At the HSE06 level, KLaS2 (R-3m) shows a calculated minimum vertical gap between the valence and conduction bands of 3.79 eV.

At the r2SCAN+rVV10 level, CsMnO<sub>2</sub> (cesium manganese oxide) (Cmcm, no. 63) shows a calculated minimum vertical gap between the valence and conduction bands of 2.36 eV.

At the r2SCAN+U level, NaMn<sub>2</sub>CrO<sub>6</sub> (sodium manganese chromium oxide) (P6<sub>3</sub>/mcm, no. 193) shows a calculated minimum vertical gap between the valence and conduction bands of 1.77 eV.

At the HSEsol level, CaCuScS<sub>3</sub> (calcium copper scandium sulfide) (P2<sub>1</sub>/m, no. 11) shows a calculated minimum vertical gap between the valence and conduction bands of 1.36 eV, a mass density of 3.57 g/cm³ and an energy above the convex hull of competing phases of -1 meV atom⁻¹.